Formula	Symmetry	System	Method	Remark	Defect formation energy [eV]
InGa3Al4As8	C2	neutral Al-on-Ga antisite (site 1 of 2), 32-atom cell, from the pure elements	HSE	doubtful: it includes the strain energy of another functional's geometry	-0.35